Computed values

Calculations on the etch step F2(g) → F (on a further Si) + F (on a further Si), with the surface's Si-Si parted (the first reaction of F2 near the Si-Si dimer bond of (*O)2(*SiH)SiH; O inserted in two of its back bonds) on Si(100)-(2×1):H with one H on each dimer atom (surface unit cell of 1.18 nm²) with r²SCAN+rVV10 (remark: this method missed its lab check on barriers; another bond may react more easily; no saddle was found) yield an E<sub>a</sub> from the initial state of the path of 0.00 eV. Calculations on the reaction OH* + Si(OH)(OtBu)3 → C12H27O4Si* + H2O (Si(OH)(OtBu)3 = tris(tert-butoxy)(hydroxy)silane) on methylated a-SiO<sub>2</sub> representing SiOCH, with surface densities of 2.8 nm⁻² for Si-CH<sub>3</sub> and 1.4 nm⁻² for OH (1.45 nm² surface unit cell) with optB88-vdW//r²SCAN+rVV10 (remark: r2SCAN+rVV10 missed its lab check on barriers; one patch of a glass that a learned potential made; the slab may have a lower form) yield an energy barrier with respect to the adsorbed state of 1.52 eV and a transition-state level, with the zero of energy at the separated reactants of 0.15 eV.